| Formula | Symmetry | Method | Result |
|---|---|---|---|
| calcium yttrium iridium oxide (CaY2IrO6) | P2_1/c | r2SCAN meta-GGA | TN 1.9 K; T_ord (mean field) 6.0 K; TCW -4.1 K; magnon bandwidth 4.4 meV; max. magnon speed 2.4 km s⁻¹ |
| calcium chromium hydride (CaCrH5) | Pnma | r2SCAN meta-GGA | TN 240 K; T_ord (mean field) 607 K; TCW 428 K; magnon bandwidth 159 meV; max. magnon speed 17 km s⁻¹ |
| CoGeO6Tl2 | R3 | r2SCAN+U | TN 4.0 K; T_ord (mean field) 9.5 K; TCW -27 K; magnon bandwidth 3.1 meV; max. magnon speed 1.8 km s⁻¹ |
| rubidium mercury manganese bromide (Rb3HgMn2Br9) | P-3m1 | r2SCAN+U+rVV10 | TN 34 K; T_ord (mean field) 82 K; TCW -172 K |